ordered Mg0.5Zn0.5Se in P-4m2, tetragonal, Bi substituting for Zn, alloy with an ordered atomic arrangement by DD-RSH-CAM -> shortest Bi–Se bond length, q = +1 2.78 Å, distance of the Bi atom from the lattice site, charge +1 0.01 Å, shortest Bi–Se bond length, q = 0 2.78 Å, distance of the Bi atom from the lattice site, charge 0 0.72 Å, shortest Bi–Se bond length, q = -1 2.82 Å, distance of the Bi atom from the lattice site, charge -1 0.90 Å